According to ωB97X-D3(BJ), the gas-phase reaction HfCp2Cl2 + HOSiH2OSiH2OH → Hf(OSiH2OSiH2OH)Cp2Cl + HCl (second reactant: a molecular model of a pair of neighbouring silanols; surface modeled: silica) has a BO_Mayer(H–Cl) of the new bond in product 2 of 0.99.